{"compound": "hcp gold", "space_group": "P63/mmc", "system": "initially HCP", "method": "GAM", "remark": "doubtful", "ΔE vs. FCC [meV atom⁻¹]": 3.12}